Simulation summary

Al4In2Ga2Te3Se5 (#6) by DFT (LDA) (remark: doubtful: it includes the strain energy of another functional's geometry) -> excess enthalpy over a mechanical mixture of Pm In6Ga2Te3Se5 and Pm Al6Ga2Te3Se5 -9.411 meV per atom